Simulation summary

1. CuLiSrO2 (Imma), superlattice with a 1 + 1 repeat: rSCAN average electron effective mass 0.90 mₑ
2. Zn2Cd2SSeTe2 (C2), 1 + 1 superlattice: r2SCAN average electron effective mass 0.11 mₑ
3. AuKRbP (Ama2): PBEsol average electron effective mass 0.32 mₑ
4. AgRbC2 (P4_2/mmc): PBEsol average electron effective mass 0.40 mₑ